First-principles data

| crystal | space group | case | theory | remark | result |
|---|---|---|---|---|---|
| rhombohedral In4N2PAs | R3m, No. 160 | - | DFT (PBEsol) | - | density of states N(E) averaged over approximately EF ± 0.4 eV 0.112 states/eV per atom |
| cubic WO2 | Fm-3m, No. 225 | - | hybrid DFT (HSE06) | - | density of states N(E) averaged over approximately EF ± 0.2 eV 1.307 states/eV per atom; average Fermi velocity 2.413 10⁵ m/s |
| orthorhombic In4GaAl2P7 | Imm2, No. 44 | neutral Al vacancy defect (VAl) (site 1 of 2), 28 atoms/cell | hybrid DFT (HSE06) | - | calculated largest Eg near the Fermi energy 0.390 eV; calculated electronic gap between occupied and empty levels 0.390 eV; net spin magnetic moment per cell 1 Bohr magnetons; largest on-site spin moment 0.204 Bohr magnetons |
| YCuAl | P-62m | neutral Cu vacancy (next to 3 Al and 6 Y), 27-atom cell | hybrid DFT (HSE06) | - | density of states N(E) averaged over approximately EF ± 0.4 eV 0.473 states/eV per atom |
| Be2Zn4SeTe5 | Cm | neutral Se-on-Te antisite (site 2 of 5), 36-atom cell | hybrid DFT (HSE06) | - | calculated largest Eg near the Fermi energy 2.358 eV; calculated electronic gap between occupied and empty levels 2.358 eV |
| MoSi2-type Ti2Pd | I4/mmm | (101) surface, 11.8 Å film | hybrid DFT (HSE06) | - | calculated electronic band gap 0.00 eV |
| L12 NbRu3 | - | Zr substitutional on Ru (ZrRu), substitution level 1/24 | MS-PBEl | doubtful: it includes the strain energy of another functional's geometry | substitutional energy 0.28 eV |
| HfPdAs | P-62m | (10-10) surface, 5.7 Å film | hybrid DFT (HSE06) | doubtful: it includes the strain energy of another functional's geometry | γ_surf 1.67 J m-2 |
| monoclinic Ge7Si5 | Pm, No. 6 | neutral Si on the Ge site (SiGe) (site 7 of 7), Si-rich case, periodic cell with 24 atoms | DFT (LDA) | doubtful: it includes the strain energy of another functional's geometry | ΔEf 0.06 eV |
| HfNb2Si2 | - | (100)-oriented film, about 10 Å thick, orientation given in the ordered crystal's axes, with titanium in place of the outermost niobium | DFT (PBEsol) | - | calculated electronic band gap 0.00 eV |
| HgIn2PbBr4 | C2/m | - | DFT (LDA) | doubtful: it relaxed to a cell whose proportions differ from the given one's by over 8% | average volume per atom 28.8 Å^3/atom |
| orthorhombic ScWO4 | Cmmm, No. 65 | (0 1 0) face, 10.4 Å slab | hybrid DFT (HSE06) | - | calculated electronic band gap 0.00 eV |